DFT results

| Compound | System | Functional | Remark | Bond length S-C [Å] | Bond length S-Co (to the surface) [Å] | Height above the adsorbate-free surface's top heavy atom [Å] |
|---|---|---|---|---|---|---|
| adsorbate-free Co(0001) | S atom (bonded to 2 C, and to Co of the surface) of intact adsorbed thiophene, surface concentration Γ = 1.19 nm⁻² | r²SCAN+rVV10 | at best metastable, as a reacted form is lower | 1.79 | 2.25 | 2.3 |